| crystal | space group | system | theory | remark | net magnetic moment [μB/atom] | lab value |
|---|---|---|---|---|---|---|
| TiCoNiAl | F-43m | - | PBEsol+SOC | - | 0.06 | - |
| Cu<sub>2</sub>NiZrO<sub>4</sub> | P2/m | - | DFT (PBEsol) | - | 0.25 | - |
| Mg<sub>3</sub>Mn<sub>2</sub>FePt<sub>6</sub> | Cmmm | - | r2SCAN meta-GGA | not the ground state | 1.07 | - |
| PtMn | Pm-3m | - | HSE06 hybrid DFT | not the ground state | 2.45 | - |
| Sr<sub>2</sub>MnO<sub>2</sub>Cl<sub>2</sub> | I4/mmm | - | DFT-LDA | - | 0.61 | - |
| CaMn<sub>2</sub>As<sub>2</sub> | P-3m1 | - | r²SCAN+SOC | not the ground state | 1.96 | - |
| Li<sub>2</sub>MnSnSe<sub>4</sub> | I-4 | -3% isotropic strain within the (001) plane | r2SCAN meta-GGA | - | 0.00 | - |
| FeC<sub>2</sub>N<sub>2</sub>S<sub>2</sub> | C2/m | +0.75% strain applied along the [100] axis | r²SCAN+rVV10 | not the ground state | 0.57 | - |
| Gd<sub>3</sub>C | Immm | - | HSE06 hybrid DFT | - | 5.93 | - |
| TiCo2Ga | Fm-3m | +4.5% biaxial strain in the (001) plane | HSE06 hybrid DFT | doubtful | 0.44 | unstrained TiCo2Ga (L2_1, Fm-3m): saturation moment per atom 0.2 μB |
| CoMn<sub>8</sub> | I4/mmm | same cell size and shape as CoNi<sub>8</sub> | HSE06 hybrid DFT | - | 3.44 | - |
| Mn<sub>2</sub>CoZn | P4mm | external pressure of 2.5 GPa | HSE12s | - | 2.73 | - |
| FePtPdNi<sub>5</sub> | P4/mmm | - | r2SCAN meta-GGA | - | 0.91 | - |
| Ag2TiCrS4 | P2/m | - | SCAN | doubtful | 0.25 | - |
| Cu<sub>2</sub>CrAlO<sub>4</sub> | C2/m | - | PBEsol+SOC | - | 0.00 | - |
| AgCuF6 | P312 | +3.6% shear strain between [11-20] and [1-100] | DFT (PBEsol) | - | 0.00 | - |